DFT results

Crystal	Space group	Case	Functional	Result
AgInC4P2N2	Cmm2	-	PBEsol+D3	theoretical smallest direct gap 3.328 eV
Na2LaScSeS3	Pm	-	HSE06	theoretical smallest direct gap 2.851 eV
AsFCl2	Cm	P = 6 GPa	HSE06+D3(BJ)	theoretical smallest direct gap 4.452 eV
TiMnIrSn	F-43m	-	HSE12	theoretical smallest direct gap 2.339 eV; hole mass (harmonic mean over directions) 0.375 m_e